Pb₂ZrGeO₆ (Amm2), Amm2 order with 50% unlike pairs / LAK (remark: doubtful: it includes the strain energy of another functional's geometry) / energy relative to the ordered Pmm2 structure 15.01 meV per atom
HfZrCN (P1) / MACE-MPA-0 (machine-learned potential) / energy relative to the ordered Pmm2 structure -3.228 meV per atom
In₄PAs₂Sb (Pm) / PET-OMat-S+D3(BJ) (machine-learned potential) / energy relative to the ordered Pmm2 structure 4.218 meV per atom
W2S3Se (Pmc21) / HSE06 hybrid DFT (remark: doubtful: it includes the strain energy of another functional's geometry) / energy relative to the ordered Pmm2 structure -1.792 meV per atom
In₂SbAs (P4̄m2), P-4m2 order with 67% unlike pairs / GGA-PBEsol (remark: doubtful: it includes the strain energy of another functional's geometry) / energy relative to the ordered Pmm2 structure 2.432 meV per atom
barium hafnium titanium oxide Ba₂HfTiO₆ (Fm3̄m) / GGA-PBE (remark: doubtful: it includes the strain energy of another functional's geometry) / energy relative to the ordered Pmm2 structure -0.166 meV per atom
Nb₄CN₃ (C2/m), P-3m1 order / PET-MAD-S 1.6 (machine-learned potential) / energy relative to the ordered Pmm2 structure -3.137 meV per atom
In₄PAs₃ (Pc) / DFT-LDA / energy relative to the ordered Pmm2 structure 0.054 meV per atom